DFT results

| formula | case | method | remark | adsorption energy of the intact molecule, negative when bound [eV] |
|---|---|---|---|---|
| bare Ru(0001) | tricarbonyl(trimethylenemethane)ruthenium adsorbed on a full inhibitor layer of phenylphosphonic acid (bound by PhPO3H2 → PC6H6O3* + ½ H2; 1.9 per nm²), 1.57 nm² cell | r2SCAN+rVV10 | not checked against measurements | -0.67 |
| clean W(110) | trimethylaluminium adsorbed on a full inhibitor layer of butanethiol (bound by BuSH → C4H9S* + ½ H2; 6.1 per nm²), slab cell with a surface area of 1.48 nm² | rev-vdW-DF2//r2SCAN+rVV10 | not checked against measurements | -0.28 |
| bare Cu(111) | Co(CO)3(NO) adsorbed on a full inhibitor layer of butanethiol (bound by BuSH → C4H9S* + ½ H2; 6.1 per nm²), 1.48 nm² cell | r2SCAN+rVV10 | not checked against measurements | -0.31 |
| monoclinic HfO2(-111) hydroxylated to 2.3 OH/nm² at terminal sites and 2.3 OH/nm² at bridging sites | MoO2Cl2 adsorbed on a full inhibitor layer of aniline (bound by aniline + OH* → C6H6N* + H2O; 4.6 per nm²), less one molecule per cell,, slab cell with a surface area of 1.31 nm² | HSE06-D3(BJ)//r2SCAN+rVV10 | not checked against measurements | -1.38 |
| amorphous SiO2 surface bearing 4.1 OH groups per nm² | MoCl5 adsorbed on a full inhibitor layer of phenol (bound by phenol + OH* → C6H5O* + H2O; 4.1 per nm²), slab cell with a surface area of 1.45 nm² | HSE06-D3(BJ)//r2SCAN+rVV10 | not checked against measurements; one patch of a glass that a learned potential made; the slab has a lower form | -0.78 |
| TiN(111) covered by a complete O layer continuing the N sublattice, with H on one third of the O atoms | (1-ethyl-1,4-cyclohexadiene)(ethylbenzene)ruthenium adsorbed, slab cell with a surface area of 0.93 nm² | rev-vdW-DF2//r2SCAN+rVV10 | not checked against measurements; crowded by its periodic images | -1.22 |
| Cl-covered Si0.5Ge0.5(100)-(2×1) in which both atoms of every dimer carry one Cl each | GeCl4 adsorbed, slab cell with a surface area of 1.22 nm² | optB88-vdW//r2SCAN+rVV10 | not checked against measurements; one random arrangement of the alloy | -0.41 |
| bare Mo(110) | MoCl5 adsorbed on a full inhibitor layer of iodoethane (bound by EtI → C2H5* + I*; 2.6 per nm²), less one molecule per cell,, 1.54 nm² cell | r2SCAN+rVV10 | not checked against measurements; the inhibitors move aside, over an unknown barrier | -5.13 |